crystal & space group & case & method & remark & defect formation energy [eV] \\
\hline
trigonal W2V2S5Se3 & P3m1 & neutral vanadium-site vacancy (v_V) (next to 6 S), 36-atom cell, from the pure elements & r2SCAN+D3(BJ) & - & 5.7 \\
orthorhombic WMo7N4 & Pmm2 & neutral Mo-site vacancy (V_Mo) (site 6 of 7), 24-atom cell, from the pure elements & DFT-LDA & doubtful: it includes the strain energy of another functional's geometry & 2.3 \\